r²SCAN+rVV10 predicts that V3NiSb5 (C2/m) has a formation energy per atom of -0.19 eV atom⁻¹. PBE0 gives CuMnFeO4 (P4122) a V/N of 10.7 Å³ per atom. HSE predicts that TaMoO4 (I41md) has a formation energy per atom of -2.42 eV atom⁻¹. r²SCAN gives KCo3Ru4O12 (P-1) a formation energy per atom of -1.18 eV atom⁻¹. r²SCAN+rVV10 gives NdPd4H4 (I4/m) a V/N of 11.1 Å³ per atom. r²SCAN+U gives SrCeMnCrO6 (P21) an incompressibility of 161 GPa. r²SCAN gives LuYCo2C2 (P42/mcm) a magnetic moment per atom of 0.00 μB/atom. r²SCAN gives Ce2ReN3 (Immm) a formation energy per atom of -1.33 eV atom⁻¹.